Simulation summary

| Compound | Symmetry | System | Theory | Remark | Result |
|---|---|---|---|---|---|
| adsorbate-free Ir(111) | - | C atom (in C8H24N4Ta; bonded to 3 H and N; one of 8 alike) of the adsorbed product of the step Ta(NMe2)5 → Ta(NMe2)4* + NMe2*, coverage 0.98 × 10¹⁴ cm⁻² | r2SCAN ΔSCF on r2SCAN+rVV10 geometries | its lab check passed, but had no case like this; the product may have lower forms | C 1s binding energy (referenced to the Fermi level, calibrated to one measured line) 284.90 eV |
| GaAs (F-43m) with Hg on 1.56% of the Ga sites (3.4×10²⁰ cm⁻³) | - | periodic array of neutral dopants, at the undoped r2SCAN lattice, no spin-orbit coupling | LAK on r2SCAN geometries | not checked against measurements | band velocity at the Fermi surface normalized to the undoped band's (corrected for the dopant array's band folding) 0.89; unfolded spectral weight at the Fermi level 72 %; Hg character of the band at the Fermi surface 6.1 %; pre-doping band weight on the replaced atom at E_F 0.4 % |
| oxygen interstitial close to the amorphous HfO₂/amorphous InGaZnO₄ interface | - | 3.8 Å into amorphous HfO₂ from interface 1, bonded to 3 Hf at charge +2 and to 1 Ga + 2 Hf + 1 In at charge -2 | hybrid DFT (HSE06) | one site in one model; the defect moves or rebonds away from this site; this method missed its lab check | spacing of the (q/q−1) and (q+1/q) charge transition levels, U_eff = ε(q/q−1) − ε(q+1/q), at q = 0 1.84 eV |
| the reaction ZrCp2Cl2* + SiI3* → ZrCp2Cl* + SiClI3* on Si-terminated ZrSi2(021) (axes c < a < b) | - | - | r2SCAN+rVV10//rev-vdW-DF2 | the same calculation in rev-vdW-DF2 missed its lab check; close to its periodic image, so may depend on the cell's size; only an estimate, as no saddle converged; the top lies below the separated reactants or products | activation barrier from reactants adsorbed at infinite separation 0.76 eV |
| alpha-Al₂O₃ | R3̄c, rhombohedral | Ptᵢ defect, net magnetization 0 μB (q = 0), 1 μB (q = -1), metastable geometry for q = 0 | DD-r2SCAN | one charge is never the lowest (negative U); one vibration describes it poorly; from an extrapolated curve; such barriers missed their lab check, and real ones can be far lower | classical barrier for electron capture at charge state 0 (configuration-coordinate diagram) 0.00 eV; Marcus barrier for electron capture in charge state 0 0.02 eV |
| Si | - | Sb_Si-Siᵢ, lowest-energy configuration for each charge state | DFT (r2SCAN) | - | minimum principal component of the elastic dipole tensor for q = 0 (positive = expansive) 6.2 eV; intermediate eigenvalue of the elastic dipole tensor in charge state 0 (positive for lattice expansion) 8.8 eV; largest principal value of the elastic dipole tensor in charge state 0 (positive for lattice expansion) 29.3 eV |
| gaseous HfF3(OH) | - | name: trifluoro(hydroxo)hafnium | G0W0@ωB97X-D3(BJ)//ωB97X-D3(BJ) | not checked against measurements | BE of occupied level 1 (levels counted from the highest, degeneracies grouped) 13.1 eV; BE of occupied level 2 (levels counted from the highest, degeneracies grouped) 14.9 eV; BE of occupied level 3 (levels counted from the highest, degeneracies grouped) 15.2 eV; BE of occupied level 4 (levels counted from the highest, degeneracies grouped) 15.6 eV; BE of occupied level 5 (levels counted from the highest, degeneracies grouped) 16.0 eV; BE of occupied level 6 (levels counted from the highest, degeneracies grouped) 18.2 eV |
| bare GaAs(110) | - | surface As atom (bonded to 3 Ga, and to Ga of the adsorbate; 0.2 Å below the adsorbate-free surface's top heavy atom) beside intact adsorbed GaEt3, coverage 0.74 per nm² | HSE06 ΔSCF on r2SCAN+rVV10 geometries | its lab check passed, but had no case like this; at best metastable, as a reacted form is lower | ΔE_B(As 3d5/2) relative to the substrate line 0.02 eV |
| a-In–Ga–Zn–O with cation ratio In:Ga:Zn = 4:2:3 | - | hydroxyl's O at interstitial H (charge +1) | r2SCAN ΔSCF | a learned potential made the glass; without the cell's charged background, about 0.2 eV higher per unit of positive charge; some sites aren't minima in HSE06; some sites include a lasting rearrangement of the glass | mean O 1s core-level binding-energy shift over 24 sites (relative to the O mean in the defect-free film) 1.39 eV; O 1s BE shift vs. the defect-free film's O mean (lowest of 24 sites) 0.64 eV; maximum ΔE_B(O 1s) over 24 sites, referenced to the mean for O in the defect-free film 1.94 eV; average O 1s binding energy shift of the 4 O atoms coordinated by 3 In, with respect to the O average in the defect-free film 1.58 eV |
| 3C-SiC | F-43m | Fe on Si's site, charge +2, 2 unpaired electrons, no free-carrier scattering | r2SCAN + T-matrix and Boltzmann transport | this method missed its lab check on dopants that give free carriers; the defect's scattering is probably a little low; leaves out scattering by the defect's spin or reorientation; may not be converged in the phonon mesh | phononic thermal conductivity at 300 K with 1 × 10¹⁷ defects per cubic centimeter 504 W/(m K); κ_L at 300 K with 1 × 10¹⁸ defects/cm³ 495 W/(m K); phonon contribution to the thermal conductivity at 300 K with 1 × 10¹⁹ defects per cm³ 431 W/(m K); lattice thermal conductivity κ_L (300 K, 1e20 defects/cm³) 266 W/(m K); phononic thermal conductivity at 300 K with 1 × 10²¹ defects per cubic centimetre 122 W/(m K) |
| HfZrO₄ | Pc, monoclinic | C_O-Hᵢ, O position, neighbour shell 2 Hf + 2 Zr averaging 2.19 Å, spin moment 1 μB at q = 0, 0 μB at q = -1, metastable at q = 0 | DFT (r2SCAN) | one charge is never the lowest (negative U); the host also self-traps holes; such values missed their lab check | emission linewidth at 0 K for hole capture by the -1 charge state 0.47 eV |
| polar o-Hf₀.₅Zr₀.₅O₂ co-doped with cation-site La (6.25%) and anion-site H (3.12%) | - | fully relaxed, one Hf₁₅Zr₁₅La₂O₆₂H₂ special quasirandom structure (SQS), single-domain, x_1 along the long axis and x_3 along P, with P referenced to fluorite | DFT (r2SCAN) | not checked against measurements | piezoelectric charge coefficient (d33) -2.0 pm/V; piezoelectric charge coefficient (d31) -4.1 pm/V; piezoelectric charge coefficient (d32) -2.2 pm/V; piezoelectric charge coefficient (d15) -4.0 pm/V; piezoelectric charge coefficient (d24) 6.6 pm/V; effective d33,f of a film clamped by its substrate, along c -3.92 pm/V |
| HfSiO₄ | I4₁/amd, tetragonal | B_Si-Ti_Hf, charge state -1 | DFT (r2SCAN) | - | O Bader charge (mean of 2 atoms, 4.4 Å from defect centre) -1.48 e; Hf Bader charge (mean of 2 atoms, 4.6 Å from defect centre) 2.73 e; Bader effective charge of an individual Si atom at a distance of 4.7 Å from the defect center 3.19 e |
| initially bare Ru(10-10), after adsorbing 4.4 S per nm² | - | removal of one surface atom as Ru(g), 0.92 nm² cell | RPBE//r2SCAN+rVV10 | not checked against measurements; an upper bound; its electronic state is in doubt; r2SCAN+rVV10's magnetism here may be an artefact | ΔE_rem (minimum over sites found, any ligands supplied by the surface) 6.53 eV |
| AlN | P6₃mc, hexagonal | (112̄2)-oriented surface, wurtzite structure, 18.4 Å slab, relaxed in the 1×1 cell, a corrugated cut whose sides interlock by 0.31 Å, with Al outermost on one side and N on the other, on the side cut with N outermost, for the N atom 0.94 Å below the outermost atom | DFT (r2SCAN) | may depend on the slab's thickness | z − z_bulk (z along the outward surface normal) 0.04 Å; in-plane displacement from the bulk position 0.22 Å; q_Bader -2.21 e; shortest nitrogen-aluminum distance 1.784 Å; site-resolved magnetic moment 0.15 μB |
| an O vacancy near the interface of amorphous SiO2 on amorphous InGaZnO4 (model 2) | - | 0.5 Å into the amorphous InGaZnO4 from interface 2, total charge 0, reaction: the O vacancy + H2 → 2 H on its cations | RPBE | one path at one site in one model; not checked against measurements | energy of the reaction-path starting point relative to the neutral site and H₂ at infinite separation 0.71 eV; ΔE_TS vs. neutral site + H₂(g) 2.00 eV; relative energy of the final state (zero: separated neutral site and H₂ gas molecule) -0.18 eV |
| GaP | - | Ir_Ga defect | hybrid DFT (HSE06) | - | distance between Ir and its nearest neighbor P in the +2 charge state 2.26 Å; Δr(Ir) from the lattice site, q = +2 0.07 Å; distance between Ir and its nearest neighbor P in the 0 charge state 2.26 Å; Δr(Ir) from the lattice site, q = 0 0.21 Å; distance between Ir and its nearest neighbor P in the -1 charge state 2.26 Å; Δr(Ir) from the lattice site, q = -1 0.18 Å |
| alpha-quartz SiO₂ | - | F_O-Zr_Si, charge 0, spin 1/2, about C1 symmetry, nucleus: O with 2 Si at 1.62 Å, 3.36 Å from the atom with the most spin | PBEsol on HSE06 geometries | this charge is never the stable one | isotropic hyperfine interaction with the oxygen-17 nucleus -114 MHz; ¹⁷O dipolar hyperfine coupling T (A∥ = a_iso + 2T) -4.63 MHz; C_Q(¹⁷O) -5.32 MHz; N↑ − N↓ in the atom's Voronoi cell 0.073 electrons |
| C | Fd-3m | S on C's site next to interstitial H, charge 0, spin 1/2, about Cs symmetry, nucleus: C with 4 C at 1.52 to 1.60 Å, 2.77 Å from the atom with the most spin | PBEsol on HSE06 geometries | - | carbon-13 contact hyperfine coupling 22.8 MHz; anisotropic ¹³C HFC A_aniso (A∥ = A_iso + 2A_aniso) 1.25 MHz; N↑ − N↓ in the atom's Voronoi cell 0.012 electrons |
| a-In–Ga–Zn–O with cation ratio In:Ga:Zn = 1:4:1 | - | Ga atom (bonded to 4 O at 1.82 to 1.86 Å) (the 2nd highest in coupling of 3 such), sample 3, generated by quenching, no defect introduced | HSE06 on r2SCAN geometries | such values missed their lab check; a learned potential made the glass | nuclear quadrupole coupling constant C_Q of ⁷¹Ga 16.7 MHz |
| GaN | - | Li_Ga-O_N, charge 0, spin 1/2, about Cs symmetry, nucleus: N with 4 Ga at 1.95 to 1.96 Å, 2.99 Å from the atom with the most spin, mean of 2 alike | hybrid DFT (HSE06) | - | spin-up minus spin-down p occupation in the atom's PAW sphere 0.033 electrons |
| bond scission of adsorbed AlH₂(CH₂CHCH₂) that gives AlH₂* and CH₂CHCH₂* on the Al-terminated (101̄1) surface of Ni₂Al₃ | - | - | r2SCAN+rVV10//rev-vdW-DF2 | this method puts whole depositions too far uphill | ΔE_r (each adsorbed species calculated separately) -0.24 eV |
| the reaction H2* → 2 H* on Mo(110) precovered with 2.3 (EtCp) per nm² | - | 1.75 nm² cell | optB88-vdW//rev-vdW-DF2 | not checked against measurements; an adsorbed state may be short-lived; it may split as it lands | ΔE_r (each adsorbed species calculated separately) -1.23 eV |
| gaseous CuO2 | - | name: copper dioxide | G0W0@ωB97X-D3(BJ)//ωB97X-D3(BJ) | not checked against measurements; a ground state's spin is unsure | BE of occupied level 1 (levels counted from the highest, degeneracies grouped) 10.9 eV; BE of occupied level 2 (levels counted from the highest, degeneracies grouped) 11.5 eV; BE of occupied level 3 (levels counted from the highest, degeneracies grouped) 12.1 eV; BE of occupied level 4 (levels counted from the highest, degeneracies grouped) 12.3 eV; BE of occupied level 5 (levels counted from the highest, degeneracies grouped) 12.5 eV; BE of occupied level 6 (levels counted from the highest, degeneracies grouped) 12.8 eV |